According to r2SCAN+rVV10 + spin-orbit coupling, Hf on N's site in free-standing monolayer h-BN (remark: the same atoms are lower as another defect; the conduction band edge is a weakly bound state; such values missed their lab check) has a (+1/0) charge transition level below the CBM of 4.32 eV and a (0/−1) charge transition level below the CBM of 1.75 eV. According to HISS, one H sitting in an O vacancy of amorphous In-W oxide having In:W = 14:1 (site average) (remark: a learned potential made the glass; not checked against measurements; single trapped electrons weren't searched, and may be lower in hybrids; some of its traps are shallow in r2SCAN, and may ionise in a larger cell; leaves out sites that trap nothing; at some sites another trap is over 1 eV lower) has a (+1/−1) charge transition level below the CBM of -0.84 eV and an EC − ε(+1/-1) after any downhill hop in each charge state of -0.91 eV. At the DD-PBE0 level, interstitial O in amorphous In-Zn-O with an In/Zn atomic ratio of 1/1 (at a site where it rests at charge 0 as a peroxide ion, with O bonded to Zn at 1.99 Å, Zn at 2.16 Å, In at 2.21 Å, and O bonded to Zn at 2.12 Å, Zn at 2.19 Å, In at 2.30 Å) (remark: a learned potential made the glass; not checked against measurements, and a related check on crystals missed; a single hole may be bound too weakly; one site in one model; includes a lasting rearrangement of the glass) shows a (0/−1) charge transition level below the CBM of 0.62 eV, a (−1/−2) charge transition level below the CBM of 1.31 eV and a (−1/−2) charge transition level above the VBM of 1.43 eV. According to DD-RSH-CAM, substitutional germanium on the sulfur site in 2H-molybdenum(IV) sulfide has a (−1/−2) charge transition level below the CBM of 0.42 eV. According to HISS, interstitial H in amorphous In-Sn-O with an In/Sn atomic ratio of 5/1 (independent structural model 5 with 155 atoms) (remark: a learned potential made the glass; not checked against measurements) has an energy below the CB edge at which the formation energies of the most stable +1 site and the most stable -1 site cross (hydride only for charge -1) of -1.25 eV and an E_CBM − ε(+1/-1), each charge state in its own ground-state site of -0.96 eV. According to HSE06, oxygen vacancy (V_O) in amorphous indium tungsten oxide with In:W = 5:1 (7-site average, local environment of the O site: 4 In) (remark: a learned potential made the glass; not checked against measurements; the RPA puts such levels lower in energy; single trapped electrons weren't searched, and may be lower in hybrids; leaves out sites that trap nothing; at some sites another trap is over 1 eV lower) has a (+2/0) charge transition level below the CBM of -0.03 eV and an EC − ε(+2/0) after any downhill hop in each charge state of -0.06 eV. At the HSE06 level, substitutional rhenium on the silicon site in beta-silicon nitride (remark: spin-orbit coupling matters here, and is left out; less sure for a partly filled d or f shell; the host's gap may be too narrow) shows a (−1/−3) charge transition level below the CBM of 1.46 eV, a (−3/−4) charge transition level above the VBM of 5.24 eV and a (−3/−4) charge transition level below the CBM of 0.53 eV. According to HISS, O-site N in amorphous Ga-Zn mixed oxide ([Ga]:[Zn] = 5:1) (at an O site with original Ga–O bond lengths of 1.84, 1.86 and 2.01 Å) (remark: a learned potential made the glass; not checked against measurements, and a related check on crystals missed; a single hole may be bound too weakly; one site in one model; may include the glass's own relaxation; includes a lasting rearrangement of the glass) has a (+1/0) charge transition level below the CBM of 2.56 eV and a (+1/0) charge transition level above the VBM of 1.99 eV. According to HSE06, oxygen vacancy (V_O) in amorphous indium silicon oxide with In:Si = 5:1 (10-site average, 2 In + 1 Si around O) (remark: a learned potential made the glass; not checked against measurements; the RPA puts such levels lower in energy; leaves out sites that trap nothing; some of its traps are shallow in r2SCAN, and may ionise in a larger cell) has a +2/0 charge transition level below the conduction-band edge, without any site change between charge states of -0.73 eV. According to HSE06, amorphous indium gallium zinc oxide (In:Ga:Zn = 2:1:1 in atomic ratio) with interstitial oxygen (where the defect of charge 0 is a peroxide species, first O coordinated to Ga at 2.05 Å and In at 2.49 and 2.60 Å, second to In at 2.15 and 2.21 Å) (remark: a learned potential made the glass; not checked against measurements, and a related check on crystals missed; a single hole may be bound too weakly; one site in one model; includes a lasting rearrangement of the glass; a lower form of another sort isn't counted) has a (0/−1) charge transition level below the CBM of 0.01 eV and a (0/−1) charge transition level above the VBM of 2.30 eV. At the DD-PBE0 level, amorphous indium gallium zinc oxide (In:Ga:Zn = 1:1:2 in atomic ratio) with interstitial oxygen (site hosting a peroxide anion at net defect charge 0, cation–O distances 1.93 Å (Ga) and 2.04 Å (Zn) for one atom, 1.89 Å (Ga) and 1.97 Å (Zn) for the other) (remark: a learned potential made the glass; not checked against measurements, and a related check on crystals missed; one site in one model; includes a lasting rearrangement of the glass) shows a (0/−2) charge transition level below the CBM of 1.79 eV and a (0/−2) charge transition level above the VBM of 1.62 eV. At the HISS level, interstitial H in amorphous In-Mg oxide (In:Mg = 5:1) (145-atom sample no. 6) (remark: a learned potential made the glass; not checked against measurements) shows an energy below the CB edge at which the formation energies of the most stable +1 site and the most stable -1 site cross (hydride only for charge -1) of -1.09 eV and an E_CBM − ε(+1/-1), each charge state in its own ground-state site of -0.75 eV. At the HSE06 level, O-site F in amorphous Ga-Zn mixed oxide ([Ga]:[Zn] = 2:1) (3-site mean, nearest neighbours of the replaced O: 2 Ga, 2 Zn) (remark: a learned potential made the glass; not checked against measurements) shows a (+1/−1) charge transition level below the CBM of -0.45 eV. According to HSE06, interstitial O in amorphous In-Zn-O with an In/Zn atomic ratio of 2/1 (at a site where it rests at charge 0 as a peroxide ion, with O bonded to In at 2.26 Å, In at 2.31 Å, In at 2.34 Å, and O bonded to In at 2.22 Å, In at 2.33 Å, Zn at 2.47 Å) (remark: a learned potential made the glass; not checked against measurements, and a related check on crystals missed; a single hole may be bound too weakly; one site in one model; includes a lasting rearrangement of the glass) has a (0/−1) charge transition level below the CBM of 0.30 eV. According to DD-PBE0, a single F-for-O substitution in an amorphous oxide with cation composition In:Ga:Zn = 1:4:1 (site: O, original bonds: O–Ga 1.82 Å, O–Ga 1.83 Å, O–Zn 2.02 Å) (remark: a learned potential made the glass; not checked against measurements; one site in one model; one of its charges may have a lower form; the ion has left its site, so it's more like an interstitial near a neutral vacancy; it settled at another place or with other bonds; includes a lasting rearrangement of the glass) has a (+1/−1) charge transition level below the CBM of -0.05 eV. At the r2SCAN level, interstitial O in amorphous In-Zn oxide (In:Zn = 5:1) (at a site where it rests at charge 0 as a peroxide ion, with O bonded to In at 2.19 Å, In at 2.20 Å, In at 2.64 Å, and O bonded to In at 2.13 Å, In at 2.29 Å) (remark: a learned potential made the glass; not checked against measurements, and a related check on crystals missed; the RPA puts such levels lower in energy; one site in one model; includes a lasting rearrangement of the glass) shows a (0/−2) charge transition level below the CBM of 0.39 eV. At the HSE06 level, substitutional molybdenum on the niobium site in B-niobia in C2/c (remark: less sure for a partly filled d or f shell; a charge may not be stable; the host's gap is unsure) shows a (0/−1) charge transition level below the CBM of 0.61 eV and a (−1/−2) charge transition level below the CBM of 0.61 eV. At the HISS level, interstitial O in amorphous Ga-Zn oxide (Ga:Zn = 1:1) (at a site where it rests at charge 0 as a peroxide ion, with O bonded to Zn at 1.96 Å, Zn at 2.07 Å, and O bonded to Zn at 2.03 Å, Zn at 2.16 Å, Zn at 2.19 Å, Zn at 2.42 Å) (remark: a learned potential made the glass; not checked against measurements, and a related check on crystals missed; a single hole may be bound too weakly; one site in one model; may include the glass's own relaxation; a lower form of another sort isn't counted) shows a (0/−1) charge transition level below the CBM of 1.28 eV, a (−1/−2) charge transition level below the CBM of 2.50 eV, a (0/−1) charge transition level above the VBM of 2.40 eV and a (−1/−2) charge transition level above the VBM of 1.18 eV. According to HSE06 (relaxed in HSE06), an O vacancy holding two H in amorphous Ga-Zn oxide (Ga:Zn = 1:5) (mean over sites) (remark: a learned potential made the glass; not checked against measurements; the RPA puts such levels lower in energy) has a (+2/0) charge transition level below the CBM of 0.03 eV and an EC − ε(+2/0) after any downhill hop in each charge state of 0.06 eV. According to DD-PBE0, interstitial H in amorphous InGaZnO4 (cooling rate of 270 × 10¹² K/s) (site average) (remark: a learned potential made the glass; not checked against measurements; some of its traps are shallow in r2SCAN, and may ionise in a larger cell) has a (+1/−1) charge transition level below the CBM of -0.16 eV and an EC − ε(+1/-1) after any downhill hop in each charge state of -0.14 eV. At the HSE06 (relaxed in HSE06) level, interstitial O in amorphous In-Zn-O with an In/Zn atomic ratio of 1/2 (at a site where it rests at charge 0 as a peroxide ion, with O bonded to Zn at 1.97 Å, Zn at 2.08 Å, and O bonded to In at 2.13 Å, In at 2.23 Å, Zn at 2.42 Å) (remark: a learned potential made the glass; not checked against measurements, and a related check on crystals missed; one site in one model; includes a lasting rearrangement of the glass) shows a (−1/−2) charge transition level below the CBM of 1.00 eV, a (0/−2) charge transition level above the VBM of 1.51 eV and a (−1/−2) charge transition level above the VBM of 1.13 eV.